Simulation summary

Crystal	Symmetry	Case	Theory	Result
trigonal InGaNAs	P3m1	+1% isotropic strain within the (11-20) plane	LDA+SOC	density of states N(E) averaged over approximately E_F ± 0.2 eV 0.101 states/eV per atom
tetragonal TaVSe₅	I4mm	-	r2SCAN	density of states N(E) averaged over approximately E_F ± 0.2 eV 0.448 states/eV per atom; spin polarization near E_F 57.54 %; largest on-site spin moment 1.077 Bohr magnetons
rhombohedral FeMn₂Ni₄	R-3m	in the FePt₂Ni₄ lattice	PBE	density of states N(E) averaged over approximately E_F ± 0.2 eV 1.495 states/eV per atom; spin polarization near E_F -46.21 %; largest on-site spin moment 2.951 Bohr magnetons
orthorhombic Ta₂NbSi₆	C222	+1.6% isotropic strain within the (001) plane	PBEsol	density of states N(E) averaged over approximately E_F ± 0.2 eV 0.355 states/eV per atom
rock-salt TaC	Fm-3m	-	r2SCAN	density of states N(E) averaged over approximately E_F ± 0.2 eV 0.305 states/eV per atom; average v_F 9.953 10⁵ m/s
trigonal MnNiSe₂	P-3m1	in the FeNiSe₂ lattice	PBE+SOC	density of states N(E) averaged over approximately E_F ± 0.2 eV 0.618 states/eV per atom; average v_F 2.939 10⁵ m/s; largest on-site spin moment 2.896 Bohr magnetons
tetragonal YBaCuCrO₅	P4mm	-	SCAN	density of states N(E) averaged over approximately E_F ± 0.2 eV 0.229 states/eV per atom; spin polarization near E_F 66.72 %; largest on-site spin moment 2.637 Bohr magnetons
hexagonal Co₆PtNi	P-6m2	-	r2SCAN	density of states N(E) averaged over approximately E_F ± 0.2 eV 0.535 states/eV per atom; spin polarization near E_F -52.55 %; largest on-site spin moment 1.906 Bohr magnetons